Calculated properties

According to r2SCAN+rVV10, a free-standing (001) slab of polar orthorhombic (Pca21) Hf0.5Zr0.5O2 with 6 cation layers (polar axis c, Hf and Zr in alternate planes, with 1 × (O added as a peroxide) on each face per 26 Å² cell, faces named by its polarization as cut) (remark: not checked against measurements; the film left that phase as it relaxed, and what it became depends on the search) has an interlayer spacing between cation layers 1 and 2 (numbered from the positively polarized surface) of 2.626 angstrom, an interlayer spacing between cation layers 2 and 3 (numbered from the positively polarized surface) of 2.644 angstrom, an interlayer spacing between cation layers 3 and 4 (numbered from the positively polarized surface) of 2.623 angstrom, an interlayer spacing between cation layers 4 and 5 (numbered from the positively polarized surface) of 2.644 angstrom and an interlayer spacing between cation layers 5 and 6 (numbered from the positively polarized surface) of 2.626 angstrom.
According to r2SCAN+rVV10, a free-standing (101) slab of polar orthorhombic (Pca21) ZrO2 with 12 cation layers (polar direction c, 37 Å² surface cell with 1 H⁺ attached to the negative face and 1 OH⁻ to the positive face) (remark: not checked against measurements) has an interlayer spacing between cation layers 1 and 2 (numbered from the positively polarized surface) of 1.662 angstrom, an interlayer spacing between cation layers 2 and 3 (numbered from the positively polarized surface) of 1.844 angstrom, an interlayer spacing between cation layers 3 and 4 (numbered from the positively polarized surface) of 1.838 angstrom, an interlayer spacing between cation layers 4 and 5 (numbered from the positively polarized surface) of 1.822 angstrom, an interlayer spacing between cation layers 5 and 6 (numbered from the positively polarized surface) of 1.823 angstrom and an interlayer spacing between cation layers 6 and 7 (numbered from the positively polarized surface) of 1.831 angstrom.
According to r2SCAN+rVV10, polar o-HfO2 (101) (bulk Pmn2_1, free-standing slab, 6 cation layers) (orientation given for a 3.4 × 5.1 × 3.8 Å bulk cell, uncapped, face labels follow the film's initial, as-cut polarization) (remark: not checked against measurements; the film left that phase as it relaxed, and what it became depends on the search) has an interlayer spacing between cation layers 1 and 2 (numbered from the positively polarized surface) of 2.644 angstrom, an interlayer spacing between cation layers 2 and 3 (numbered from the positively polarized surface) of 2.639 angstrom, an interlayer spacing between cation layers 3 and 4 (numbered from the positively polarized surface) of 2.634 angstrom, an interlayer spacing between cation layers 4 and 5 (numbered from the positively polarized surface) of 2.639 angstrom and an interlayer spacing between cation layers 5 and 6 (numbered from the positively polarized surface) of 2.644 angstrom.
According to r2SCAN+rVV10, a free-standing (101)-cut membrane of rutile-structured TiO2 (P42/mnm) comprising 6 cationic layers (bare slab subjected to a biaxial strain of -2%) (remark: not checked against measurements) has an interlayer separation Δz between cation planes 1 and 2 (plane 1 at the surface, two-face average) of 2.384 angstrom, an interlayer separation Δz between cation planes 2 and 3 (plane 1 at the surface, two-face average) of 2.599 angstrom and an interlayer separation Δz between cation planes 3 and 4 (plane 1 at the surface, two-face average) of 2.454 angstrom.
At the r2SCAN+rVV10 level, a free-standing (10-10) film of 6 cation layers cut from wurtzite (P63mc) AlN (2×1 cell, with 4 H2O taken up on each face per 31 Å² cell) (remark: not checked against measurements) shows an interlayer separation Δz between cation planes 1 and 2 (plane 1 at the surface, two-face average) of 3.475 angstrom, an interlayer separation Δz between cation planes 2 and 3 (plane 1 at the surface, two-face average) of 2.682 angstrom and an interlayer separation Δz between cation planes 3 and 4 (plane 1 at the surface, two-face average) of 2.686 angstrom.
According to r2SCAN+rVV10, an unsupported (11-20) slab of corundum-type α-Ga2O3 (space group R-3c) containing 5 cation layers (clean slab, indexed to a 5.0 × 5.0 × 13.4 Å bulk cell) (remark: not checked against measurements) has an interlayer separation Δz between cation planes 1 and 2 (plane 1 at the surface, two-face average) of 2.580 angstrom and an interlayer separation Δz between cation planes 2 and 3 (plane 1 at the surface, two-face average) of 2.505 angstrom.
At the r2SCAN+rVV10 level, a free-standing (11-20) film of 6 cation layers cut from α (corundum, R-3c) Al2O3 (indexed on a 4.8 × 4.8 × 13.0 Å cell, with 1 × (O added as a peroxide) on each face per 36 Å² cell) (remark: not checked against measurements) shows an interlayer separation Δz between cation planes 1 and 2 (plane 1 at the surface, two-face average) of 2.401 angstrom, an interlayer separation Δz between cation planes 2 and 3 (plane 1 at the surface, two-face average) of 2.380 angstrom and an interlayer separation Δz between cation planes 3 and 4 (plane 1 at the surface, two-face average) of 2.374 angstrom.